[DFT-r2SCAN] Na2Zn [I4/mcm] (remark: doubtful: it relaxed to a cell whose proportions differ from the given one's by over 8%): density of states within about 0.2 eV of the Fermi level = 0.340 states/eV per atom
[DFT-PBEsol] D022 VPd3 [I4/mmm], on the lattice of TaPd3: density of states within about 0.2 eV of the Fermi level = 0.880 states/eV per atom, mean Fermi velocity = 2.865 10⁵ m/s, spin polarisation near the Fermi level = 34.85 %, largest spin moment on one atom = 0.641 μB, Drude plasma energy (mean over directions) = 4.015 eV, Drude plasma energy (in the basal plane) = 4.292 eV
[PBE+D3(BJ)] CuAlO2 [P4mm], on the lattice of CuGaO2: density of states within about 0.2 eV of the Fermi level = 0.333 states/eV per atom, mean Fermi velocity = 4.896 10⁵ m/s
[DFT-PBEsol] HfTi3Si2Ge2 [Pm, No. 6], at 3 gigapascals: density of states within about 0.2 eV of the Fermi level = 0.277 states/eV per atom
[DFT-PBE] LiY2ZnIn2 [P-6m2, No. 187]: density of states within about 0.2 eV of the Fermi level = 0.885 states/eV per atom
[DFT-r2SCAN] CuNiSeTe [R3m], at 12 GPa: density of states within about 0.2 eV of the Fermi level = 0.519 states/eV per atom, mean Fermi velocity = 5.929 10⁵ m/s
[DFT (LDA)] ScFeGe [P-62m, No. 189], lattice fixed to that of ScRuGe: density of states within about 0.2 eV of the Fermi level = 0.605 states/eV per atom
[TPSS] TaAg [Cmmm, No. 65], lattice fixed to that of WAg: density of states within about 0.2 eV of the Fermi level = 0.661 states/eV per atom, mean Fermi velocity = 5.870 10⁵ m/s